Simulation summary

reaction Cu(P(CH3)3)Cp(g) + 17/2 H2O2(g) → Cu(s) + P(CH3)3(g) + CO2(g) + 4 CO(g) + 11 H2O(g) | ωB97M(2) with measured sublimation enthalpies (remark: the same calculation in ωB97M-V missed its lab check) | 298 K reaction enthalpy -25.42 eV
amorphous indium gallium zinc oxide with an atomic ratio of In:Ga:Zn = 2:3:1, O atom (bonded to 2 In and 2 Ga; to 1 In and 2 Ga without the defect; 3.79 Å from the defect) at an O vacancy holding one H (charge -1; as H on metal; the missing O was bonded to 1 In and 2 Ga; nearest metals Ga at 1.7 Å, In at 1.8 Å, Ga at 2.1 Å, Ga at 3.0 Å and Ga at 3.5 Å) | DFT-r2SCAN (remark: such values missed their lab check; a learned potential made the glass; the structure isn't a minimum in HSE06; metals trap two of the electrons, and in HSE06 such forms are almost never as stable as charge +1; includes a lasting rearrangement of the glass) | nuclear quadrupole coupling constant C_Q of ¹⁷O 4.80 MHz | asymmetry parameter η of the electric field gradient tensor 0.23
bare monoclinic ZrO2(001) substrate, ordered monolayer of the carboxylic acid C13H26O2 (R-COOH → RCOO* + H*, R = dodecyl, H* on a surface anion), packing density 3.73 molecules/nm², 1 per supercell | r2SCAN+rVV10 on rev-vdW-DF2 geometries (remark: this kind of calculation missed its lab check; such changes were mostly too negative; the surface may rebuild to a lower form; includes a rearrangement of the surface) | coating-induced vacuum level shift without band bending -1.51 eV
non-polar orthorhombic (Pbcn) ZrO2 with S on 6.25% of the anion sites, stress-free, Zr32O60S4 cell | HSE06 on r2SCAN+rVV10 geometries (remark: not checked against measurements) | computed energy gap (counting any defect levels) 4.24 eV
Ti(OH)2I2 + H2O → Ti(OH)3I + HI (gas-phase protonolysis) | ωB97M-V//ωB97X-D3(BJ) (remark: this method missed its lab check on activation energies) | activation enthalpy at 298 K relative to the separated reactants on the singlet surface 15.4 kJ mol⁻¹
4H-SiC (space group P6_3mc, hexagonal), Be incorporated on the Si sublattice next to Ti incorporated on the Si sublattice, 4H polytype, charge -1, spin 1/2, on the hexagonal site of Si and the quasi-cubic site of Si, about C1 symmetry, nucleus: C with 3 Si at 1.86 Å, with the most spin | r2SCAN on HSE06 geometries (remark: in a test radical the isotropic part was over 25% off the all-electron value) | isotropic ¹³C hyperfine coupling constant 108 MHz | anisotropic ¹³C HFC A_aniso (A∥ = A_iso + 2A_aniso) 51.0 MHz
AlH3(N(CH3)3) adsorbed on Mo(110) precovered with 2.3 acac per nm², 1.75 nm² cell, acac: acetylacetonate | rev-vdW-DF2 (remark: this method missed its lab check on clean surfaces; it may split as it lands; the layer has a lower arrangement that the search missed) | ΔE_ads (negative for stable adsorption) -2.93 eV
freestanding 1LG, one impact of a neutral 25 eV F atom, normal incidence, impact line 1.10 Å from one top C atom and 1.11 Å from another top C atom, slab at 0 K, at peak force on the projectile | DFT-r2SCAN (remark: not checked against measurements; one trajectory, not a mean) | potential energy change ΔE_pot from the resting slab and far-off projectile 12.71 eV
clean anatase TiO2(101) surface, etch step *OH + *OH → *O + H2O(g) (H2O forming from OH and a neighbouring OH; once the site has reacted with 2 HBr), simulation cell of 1.16 nm² | HSE06-D3(BJ)//r2SCAN+rVV10 | computed thin-slab band gap including surface states at the transition state 2.82 eV | computed electronic gap of the thin product slab (surface states included, no gas-phase products present) 2.72 eV | position of the slab's highest occupied electronic level after the step and loss of any gaseous product (vacuum level set to zero) -7.78 eV | vacuum-referenced energy of the slab's lowest unoccupied state after reaction and desorption of any volatile product -5.06 eV
zirconium carbide ZrC (space group Fm-3m, cubic), neutral missing Zr atom, element-rich limits at μi = μi(pure element) or where a vacancy formation energy reaches zero, other compounds neglected | optB86b-vdW on r2SCAN geometries (remark: not checked against measurements; a lower resting form isn't counted; the vacancy reconstructs) | Zr-rich formation energy 7.61 eV | C-rich formation energy 6.42 eV
a-InZnO (In:Zn = 2:1), O atom (bonded to 2 In and 2 Zn; 2.90 Å from the defect) at an O vacancy (charge 0; the missing O was bonded to 4 In; nearest metals In at 1.4 Å, In at 2.0 Å, In at 2.4 Å, In at 2.8 Å and Zn at 3.7 Å) | DFT-r2SCAN (remark: such values missed their lab check; a learned potential made the glass) | nuclear quadrupole coupling constant C_Q of ¹⁷O 4.01 MHz | asymmetry parameter η of the electric field gradient tensor 0.43
amorphous HfO2 with 6.7 OH per nm², surface Hf atom (bonded to 7 O and H; 3.7 Å below the adsorbate-free surface's top heavy atom) beside intact adsorbed AlHMe2, coverage 0.84 per nm² | r2SCAN on r2SCAN+rVV10 geometries (remark: one small patch, and a learned potential made the glass) | ground-state Bader charge of Hf 2.61 e | q_Bader(Hf) with the core hole (hole charge included) 2.71 e
amorphous In-Ga-Zn oxide (In:Ga:Zn = 3:2:1), O atom (bonded to 2 In and 2 Zn; 3.47 Å from the defect) at interstitial H (charge -1; as H on metal; nearest metals In at 1.8 Å, In at 1.9 Å, Zn at 3.0 Å, In at 3.2 Å and Ga at 3.2 Å) | LAK on r2SCAN geometries (remark: such values missed their lab check; a learned potential made the glass; usually not the lowest form at this charge; includes a lasting rearrangement of the glass) | nuclear quadrupole coupling constant C_Q of ¹⁷O -2.81 MHz
indium phosphide InP (space group F-43m, cubic), recoiling P atom, 4-fold coordinated by In, 144 atoms in the cell, 0 K, knock-on direction ≈3° from [100] and 52° from an outward bond vector, In atom 4.5 Å ahead and 1.9 Å off that line | r2SCAN molecular dynamics (remark: not checked against measurements; from the kinematics of one head-on collision with a free atom) | minimum xenon ion kinetic energy to reach the recoil threshold for any stable defect 16.8 eV | minimum incident electron energy to transfer the threshold displacement energy (any surviving defect) 130 keV
Al(CH3)2Cl2 adsorbate on D0₂₃-type ZrAl3(110), Al termination | RPBE//rev-vdW-DF2 (remark: the same calculation in rev-vdW-DF2 missed its lab check) | formation energy ΔEf with respect to solid aluminum and gaseous CH4, HCl and H2 -1.72 eV
a-GaZnO (Ga:Zn = 5:1), O atom (bonded to 3 Ga at 1.81 to 1.92 Å), pristine, quenched model 7 | HSE06 on r2SCAN geometries (remark: such values missed their lab check; a learned potential made the glass) | nuclear quadrupole coupling constant C_Q of ¹⁷O 5.01 MHz